Simulation summary

Q: What does r²SCAN+rVV10 give for 2D MoS₂ (one monolayer thick) after swapping 5.7 S atoms per square nanometre for O (1.40 nm² cell) (remark: from a provisional projection)?
A: The average Mo-S back-bond ICOHP before surface modification (bonds that stay intact, surface Mo that receives 1 added O) is -3.46 eV and the mean ICOHP per intact Mo–S back bond in the modified surface, surface Mo carrying 1 added O is -3.38 eV.